{"formula": "tungsten monocarbide", "sg": "P-6m2", "case": "Ge impurity, rich limits set by the pure elements or spontaneous vacancies, ignoring other compounds", "xc": "PBEsol on r2SCAN geometries", "remark": "the same calculation in r2SCAN missed its lab check", "Q (V_W mechanism, equilibrium, W-rich, from the most stable site) [eV]": 10.88, "equilibrium Ea for C-vacancy-assisted diffusion from the ground-state site, W-rich [eV]": 5.49, "equilibrium Ea for W-vacancy-assisted diffusion from the ground-state site, C-rich [eV]": 9.40, "Q (V_C mechanism, equilibrium, C-rich, from the most stable site) [eV]": 5.98}